## a-InGaZnO₄ (cooling rate 270 K/ps), metal atom (of those within 4 Å) whose 1s level changes most at interstitial H (charge +1)
HSE06 on r2SCAN geometries results
remark: such values missed their lab check; a learned potential made the glass; some sites include a lasting rearrangement of the glass
site-averaged magnitude of the ⁶⁷Zn NMR quadrupolar coupling C_Q (13 such Zn sites): 34.4 MHz
minimum magnitude of the ⁶⁷Zn quadrupolar coupling constant C_Q over 13 sites where that atom is Zn: 16.6 MHz
⁶⁷Zn NMR quadrupolar coupling magnitude abs(C_Q), highest of 13 Zn sites: 53.1 MHz
spread (1 s.d.) in the absolute value of the nuclear quadrupole coupling constant C_Q of ⁶⁷Zn among 13 sites where the atom is zinc: 12.2 MHz
mean magnitude of the nuclear quadrupole coupling constant C_Q of ⁶⁷Zn over the 8 sites bonded to 4 O: 29.2 MHz